Computed values

AgCuGeTe₄Zn (I4̄), -0.75% biaxial strain in the (001) plane
functional: DFT (r2SCAN)
lowest ω_opt(Γ) (< 0 if imaginary): 41.26 cm⁻¹

Mg₂Pd₂Y (I4/mmm), on the lattice of Mg2YNi2
functional: HISS
lowest ω_opt(Γ) (< 0 if imaginary): 106.4 cm⁻¹